DFT results

DFT (PBEsol) gives RhSn2 (space group Cmce, no. 64) (+2% (010) biaxial strain, out-of-plane dimension fixed) a mean density of states in a window of roughly ±0.4 eV centred on EF of 0.395 states/eV per atom, a strain-induced change in total energy of 12.89 meV/atom and a mean in-plane stress (negative in compression) of 4.864 GPa.
HISS gives C16H24B2P2 (space group P-1, no. 2) an electron effective mass m* of 1.98 m0.
DFT (PBEsol) gives CoPtRu2Al4 (space group P4mm, no. 99) an incompressibility of 207 GPa.
r²SCAN+SOC predicts that Sc5PdZn4 (space group P4/mmm, no. 123) has a mean density of states in a window of roughly ±0.2 eV centred on EF of 0.740 states/eV per atom.
AM05 gives MgMnSe2 (space group P-4m2, no. 115) (-1% biaxial strain parallel to (001)) a harmonic mean of the directional hole effective masses of 0.407 m0 and a maximum site-projected spin moment of 4.452 μB.
DFT (PBEsol) predicts that MgZr3O (space group Cmcm) has an incompressibility of 109 GPa.
SOGGA gives zinc metasilicate ilmenite (remark: doubtful) a harmonic mean of the directional hole effective masses of 2.288 m0.
r²SCAN+SOC gives BaNbP2 (space group R-3m) a ΔEf of -0.94 eV per atom.
DFT-LDA gives HfSiC2 (space group P6_3mc, no. 186) an electron effective mass m* of 0.47 m0.
HSE06 hybrid DFT predicts that L10 PtMn (+2% biaxial strain parallel to (100)) has a net spin moment of 0.00 Bohr magnetons per atom.
HSE06 hybrid DFT gives α-Al4SiC4 (-1% biaxial strain parallel to (0001)) an electron effective mass m* of 0.33 m0.
r²SCAN+SOC predicts that ordered Zr1.5Ti0.5NbGe2 (space group Amm2, no. 38) (+6.75% shear deformation between [001] and [010]) has a mean density of states in a window of roughly ±0.2 eV centred on EF of 0.466 states/eV per atom.